Task: estimate the PET-OMAD-S (machine-learned potential) result for monoclinic In<sub>7</sub>P<sub>5</sub>As<sub>2</sub> in C2 (ordered C2 structure with 52% unlike-atom pairs).
Answer: energy difference ΔE with respect to the C2 arrangement having 48% dissimilar-atom pairs -0.437 meV atom⁻¹